LDA gives NiAl (CsCl-type) Σ9[1-10](221) STGB with Mn on Ni sites (4.06 solute atoms per nm²) (remark: a lower structure may exist) a local magnetic moment on the Mn solute of 2.31 μ_B.